Simulation summary

CuAu3Ga2Al2Te8 in P-4 was studied in a calculation of effective masses (r²SCAN on HSE06's structure, without spin-orbit coupling), where its absolute VBM offset between spin channels equals 0.00 eV.
PbMgSc4S8 in F-43m was studied in a calculation of effective masses (r²SCAN on HSE06's structure, without spin-orbit coupling), where its absolute VBM offset between spin channels equals 0.00 eV.